Calculated properties

Calculations on Mg3HfPt12 [P4/mmm] with r2SCAN yield a L* of 83, a redness (a*) of -7, a CIE b* of -2 and a metric chroma C*_ab of 7.
With r2SCAN, we obtain for LaNi4Ga8 [I4/mmm] a L* of 77, a redness (a*) of 1, a CIE b* of 3 and a metric chroma C*_ab of 3.